Computed values

LiAl3, (111) film, about 12 Å thick
functional: DFT-PBEsol
work function: 4.1 eV

Ni2GeSi (Pmm2), (110) surface, 4.6 Å film
functional: vdW-DF-cx
work function: 4.7 eV

WAl2(100) slab (#65), film thickness 7.3 Å
functional: optB88-vdW
work function: 4.3 eV

Ca2CuO3(001) slab (#71), film thickness 6.0 Å
functional: r²SCAN+D3(BJ)
work function: 2.6 eV

Co (Fm-3m), (111) surface, 10.0 Å film
functional: DFT-PBE
work function: 5.1 eV
measured: Co (fcc, Fm-3m): work function 5 eV

LaZn2(110) slab (#74), film thickness 7.9 Å
functional: DFT-PBEsol
work function: 3.1 eV

Pt2Rh(0001) slab (#164), film thickness 13.6 Å
functional: WC
work function: 5.6 eV

Rh2Co4Ni(100) slab (#44), film thickness 3.9 Å
functional: DFT-PBE
work function: 4.5 eV

Al2NP(11-20) slab (#166), film thickness 4.7 Å
functional: DFT-PBEsol
work function: 4.8 eV

Bi2O2S(100) slab (#139), film thickness 5.7 Å
functional: DFT-PBEsol
work function: 4.3 eV

TaSe2, P replacing Se (P_Se) in a sheet, 1 in every 24 substituted
functional: DFT-PBE
work function: 5.4 eV

TiWCN (P3m1), (11-20) surface, 5.7 Å film
functional: DFT (LDA)
work function: 4.4 eV